Simulation summary

monoclinic O₂Zr, Nb-on-Zr substitution complexed with an Y-on-Zr substitution (NbZr–YZr), charge -1, spin 1/2, about C1 symmetry, nucleus: Zr with 7 O at 2.05 to 2.28 Å, 3.42 Å from the atom with the most spin | r2SCAN on HSE06 geometries (remark: hardly checked against measurements for such a metal; the isotropic part is numerically unsure by about 3 MHz; the isotropic part lacks core polarization; in a test radical the isotropic part was over 25% off the all-electron value) | a_iso(⁹¹Zr): -9.50 MHz